Task: estimate the RPBE//rev-vdW-DF2 result for the reaction Ta((CH3)3CN)(HN(CH3)2)(NH2)* → Ta((CH3)3CN)(NH2)* + HN(CH3)2* on N-terminated ε-TaN(10-11) (remark: this method puts whole depositions too far uphill).
Answer: ΔE_r (each adsorbed species calculated separately) -0.63 eV

Q: What does HISS give for a •N≡Ga3 dangling bond with an added F, near the interface of SiO2 on polar-face GaN (interface 2 (SiO2 on N-polar GaN(000-1)), 1.1 Å into the GaN) (remark: one site in one model; a lower structure may be missing; the passivant doesn't stay bonded at the defect; the defect moves or rebonds away from this site; the same calculation in HSE06 missed its lab check)?
A: The E(0/-1) − E_V, with E_V of GaN is 2.36 eV and the E(-1/-2) − E_V, with E_V of GaN is 2.66 eV.

Q: What does PBE0-D3(BJ)/SMD//B3LYP-D4 give for the aqueous oxidation of the Si-Si bond of SiF-Si across the dimer of a nine-atom cage cut from Si(100) and capped with H (a cluster model of silicon) by HO2⁻ (extra explicit H2O: 3, etchant: 1 mol/L, reaction type: multistep oxidation) (remark: this method missed its lab check; no saddle was found, so a constrained structure stands in for it)?
A: The activation free energy from the separated reactants to the first transition state (Si–O bond formation) at 25 °C is 30.9 kJ/mol.

Q: What does optB88-vdW//rev-vdW-DF2 give for Ru(acac)2(CO)2* → Ru(CH3C(O)CHC(CH2)O)(acac)(CO)2* + H* on Ru(10-15)/CO (5.9 CO per nm²) (1.69 nm² cell, acac: acetylacetonate) (remark: the same calculation in rev-vdW-DF2 missed its lab check on clean surfaces' barriers)?
A: The reaction barrier measured from the adsorbed reactant is 0.75 eV.

Task: estimate the HSE06 on r2SCAN geometries result for a Zn atom (bonded to 4 O; 2.79 Å from the defect) at interstitial H (charge +1; as a hydroxyl; nearest metals Zn at 2.3 Å, Zn at 2.4 Å, Zn at 2.5 Å, Zn at 2.8 Å and In at 3.3 Å) in amorphous ternary oxide containing indium and zinc in a mole ratio of 1 to 3 (remark: such values missed their lab check; a learned potential made the glass; includes a lasting rearrangement of the glass; the sign means little, as η is near 1).
Answer: zinc-67 quadrupolar coupling C_Q 25.8 MHz

Task: estimate the DD-PBE0 on HSE06 geometries result for an Au atom occupying a Ga lattice site (Au(Ga)) in GaN (charge +1, spin 3/2, about C3v symmetry, nucleus: Ga with 4 N at 1.93 to 1.96 Å, 3.25 Å from the atom with the most spin, mean of 3 alike).
Answer: ⁶⁹Ga quadrupolar coupling constant C_Q 12.9 MHz and atomic spin population (Voronoi partitioning) 0.003 electrons

Task: estimate the r2SCAN+rVV10 result for substitutionally doped 2H-WSe2 (P63/mmc, V on W, site fraction 12.5%, N_V = 2.0×10²¹ cm⁻³) (periodically doped layered bulk, dopants neutral, r2SCAN+rVV10 cell kept as before doping) (remark: not checked against measurements; rough, as the carriers share unlike valleys).
Answer: average linear lattice strain if the cell were allowed to relax -0.194 %, c-axis lattice strain upon cell relaxation -1.024 %, linear strain transverse to c on releasing the cell constraint 0.221 %, linear lattice dilation per unit dopant density -0.96 Å^3 and theoretical lattice-strain contribution to the doping-induced band gap change -0.051 eV

Task: estimate the ωB97M-V/SMD//B3LYP-D4 result for the aqueous cleavage of the Si-O bond of Si(OH)3-OAl(OH)3⁻ (a cluster model of a silicate of Al) by HF with H3O⁺ (3 further explicit waters, etchant at 1 mol/L, its parts already together, an alternative to the lowest path found, associative path) (remark: this method missed its lab check; the metal has fewer neighbors than in many solids, so may react far more easily than its film; the metal may hold too few waters; forms with a further bridge, which can be much lower, were left out).
Answer: Δ‡G at 25 °C (greatest increase from the reactants or any preceding local minimum) 56.8 kJ/mol

Q: What does GGA-PBEsol give for randomly placed Ir atoms on Cu sites in CuAl2 in I4/mcm (11.9 per 100 lattice sites, or 36% of the Cu sites)?
A: The ρ is 6.05 g/cm^3 and the volumetric strain with respect to the ideal crystal with an equal number of sites (error bar of at least 0.5 percentage points) is 3.2 %.

Task: estimate the RPBE result for vanadium at the Σ3 (112)[1-10] symmetric tilt grain boundary in fcc copper (area per solute atom of 0.63 nm²) (remark: only its sign in r2SCAN was checked against measurements).
Answer: Rice-Wang change in cleavage work per impurity atom (negative when embrittling), impurity at its minimum-energy site on either cleaved surface 0.04 eV

Q: What does rev-vdW-DF2 give for one Ir atom adsorbed on a monolayer of h-BN (remark: the same calculation in r2SCAN+rVV10 missed its lab check on barriers; functionals disagree on its spin)?
A: The E_d (hopping, easiest direction) is 0.412 eV.

Q: What does r2SCAN+rVV10 give for one NH3 molecule in amorphous hydrogenated silicon with 10 at.% hydrogen content (simulated as H12Si108) (at one cell's bottleneck, in a ring of 16 Si atoms, centred 0.81 Å from the nearest atom of the undisturbed glass, closest contact H to H 1.64 Å, at the transition state) (remark: a learned potential made the glass; for the intact gas, which may also react with the glass)?
A: The 7th highest harmonic frequency of the guest (host atoms fixed) is 780 cm⁻¹, the 8th highest harmonic frequency of the guest (host atoms fixed) is 700 cm⁻¹, the 9th highest harmonic frequency of the guest (host atoms fixed) is 460 cm⁻¹, the 10th highest harmonic frequency of the guest (host atoms fixed) is 290 cm⁻¹ and the 11th highest harmonic frequency of the guest (host atoms fixed) is 180 cm⁻¹.

Task: estimate the HSE06 result for a Pt atom occupying an Al lattice site (Pt(Al)) in Al7BN8 in Cm (atomically ordered alloy, substitution at the 4b Wyckoff site, 4 neighbouring N atoms, average site–N distance 1.90 Å).
Answer: nearest-neighbor Pt-N distance (charge state -1) 2.06 Å, displacement of Pt from the lattice site in charge state -1 0.66 Å, nearest-neighbor Pt-N distance (charge state -2) 2.08 Å, displacement of Pt from the lattice site in charge state -2 0.54 Å, nearest-neighbor Pt-N distance (charge state -3) 2.07 Å and displacement of Pt from the lattice site in charge state -3 0.67 Å

Task: estimate the RPBE//rev-vdW-DF2 result for SiCl4 on tetragonal WSi2(112), Si-terminated, precovered with N(CH3)2 (4.0 nm⁻²) (in-plane cell area 1.24 nm²) (remark: the same calculation in rev-vdW-DF2 missed its lab check on clean surfaces).
Answer: surface binding energy of the adsorbate, E_b (negative if bound) 0.33 eV and change in adsorbate binding energy from the clean surface (positive = weakened, negative = strengthened) 0.10 eV

Task: estimate the ωB97M-V/SMD//B3LYP-D4 result for the aqueous oxidation of the Si-Si bond of SiH-Si at a corner of a ten-atom cage cut from silicon and capped with H, as on a (111) face (a cluster model of silicon) by H2O2 with F⁻ (3 further explicit waters, etchant at 1 mol/L, its parts already together, multistep oxidation) (remark: this method missed its lab check).
Answer: ΔE_elec of the reactant complex vs. separated reactants -24.9 kJ/mol, electronic energy of TS1 (Si–O bond formation and 2 H transfers) relative to the separated reactants 33.0 kJ/mol, ΔE_INT with the bond unbroken vs. separated reactants 22.0 kJ/mol, electronic energy of the second transition state relative to the separated reactants (Si-O forms, Si-Si breaks, O-O breaks and 4 H transfers) 52.4 kJ/mol and ΔE_elec of the product complex vs. separated reactants -489.8 kJ/mol

Q: What does RPBE on rescaled r2SCAN geometries give for a free-standing [0001] NW (diameter 0.95 nm) of VSi2 in P6_222 (modeled as a periodic V12Si24 cell of 36 atoms) (remark: not checked against measurements)?
A: The excess energy with respect to bulk at 0 K is 0.643 eV/atom and the (E − E_bulk)/A at 0 K (A the nominal surface area) is 1.92 J m-2.

Task: estimate the r2SCAN ΔSCF on r2SCAN+rVV10 geometries result for a surface Si atom (bonded to Cl and 2 Ge, and to F of the adsorbate; 1.2 Å below the adsorbate-free surface's top heavy atom) beside reacted F2 (split into 2 × F (on Si)) on Si0.5Ge0.5(100)-2×1 with 1 ML of Cl (one on every dimer atom) (adsorption density 0.82 nm⁻²) (remark: one random arrangement of the alloy; other products may be lower).
Answer: E_B(Si 2p3/2) (adsorbate-free surface E_vac = 0, calibrated to one experimental line) 107.10 eV, Si 2p3/2 BE shift from the substrate signal 1.79 eV, ΔBE_initial(Si 2p3/2) vs. substrate peak 1.23 eV and final-state relaxation term in BE(Si 2p3/2) − BE(substrate Si 2p3/2) 0.56 eV

Q: What does r²SCAN give for antipolar orthorhombic (Pbca) Hf0.5Zr0.5O2 with Be on 3.12% of the cation sites and compensating vacancies on 1.56% of the O sites (clamped to the polar phase's (111) plane at 0% biaxial strain, in its own lowest orientation, one quasi-random Zr16Hf15BeO63 cell) (remark: not checked against measurements)?
A: The minimum pseudocubic lattice parameter is 5.036 Å, the intermediate pseudocubic lattice parameter is 5.097 Å and the max(a_pc, b_pc, c_pc) is 5.263 Å.

Task: estimate the ωB97M-V//ωB97X-D3(BJ) result for gaseous Fe(cod) (name: (1,5-cyclooctadiene)iron) (remark: not checked against measurements; spin-contaminated; a ground state's spin is unsure; more diffuse functions might bind the anion more).
Answer: EA_adiab 0.08 eV

Q: What does DD-RSH-CAM give for a C atom occupying a F lattice site (C(F)) in alpha-AlF3 (remark: an unsure finite-size correction; the host's gap may be too wide)?
A: The (+5/+3) thermodynamic transition level above the valence band edge is 6.19 eV and the (+5/+3) thermodynamic transition level below the conduction band edge is 9.34 eV.

Task: estimate the harmonic transition-state theory on RPBE//rev-vdW-DF2 result for CHCCHCCHO(ads) → CHCCHCCO(ads) + H(ads) on the Rh(100) surface.
Answer: log10 k_f(200 °C) in s⁻¹ 8.7, log10 k_f(300 °C) in s⁻¹ 9.7, log10 k_f(400 °C) in s⁻¹ 10.3 and log10 of the reverse rate coefficient in s⁻¹ per surface site at 300 °C, for unit coverages of the reacting species 5.6

Task: estimate the CCSD(T)//ωB97X-D3(BJ) result for the gas-phase dissociative ionization e⁻ + Ge(OH)(Me-amd) → Ge(Me-amd) + OH⁺ + 2 e⁻ (Me-amd: N,N'-dimethylacetamidinato) (remark: not checked against measurements).
Answer: thermochemical threshold E_th(0 K) 17.10 eV

Q: What does RPBE on rescaled r2SCAN geometries give for a suspended (0001)-oriented film, 0.22 nm in thickness, of Re in P6_3/mmc (1 monolayer, 300 K, transport along [1-100]) (remark: not checked against measurements; the relaxation wasn't fully converged)?
A: The Sharvin conductance per width G_Sh/W at a Fermi-level offset of -0.2 eV is 9.23 G₀/nm, the Sharvin conductance per width G_Sh/W at a Fermi-level offset of -0.1 eV is 9.20 G₀/nm, the Sharvin conductance per width G_Sh/W at a Fermi-level offset of +0.1 eV is 9.40 G₀/nm and the Sharvin conductance per width G_Sh/W at a Fermi-level offset of +0.2 eV is 9.46 G₀/nm.

Task: estimate the HSE06 result for a Cr atom occupying a Sn lattice site (Cr(Sn)) in rutile SnO2 in P4_2/mnm (charge +2, spin 1, about C2v symmetry, nucleus: Sn with 6 O at 2.02 to 2.21 Å, 4.08 Å from the atom with the most spin, mean of 2 alike) (remark: the isotropic part lacks core polarization).
Answer: isotropic component of the tin-119 hyperfine tensor 58.5 MHz and A_dip(¹¹⁹Sn) (A∥ = A_iso + 2A_dip) 2.94 MHz